Computed values

Calculations on a recoiling N atom in Si3N4 (β-Si3N4 structure, on a threefold axis, bonded to 3 Si, 182-atom cell at 0 K, kicked about 3° off [-1010], 50° from pointing at a bonded neighbour, on a line that passes 1.3 Å from the Si atom 1.1 Å ahead, one trajectory after a recoil of 22.6 eV) with r2SCAN molecular dynamics yield a residual N vacancy count of 1, a residual Si vacancy count of 0.00, a final count of defect atoms (interstitials + shifted atoms + antisites) of 2, a number of replacement atoms (excluding antisites) of 1 and a final distance of the primary recoil atom from its original lattice site of 2.6 Å.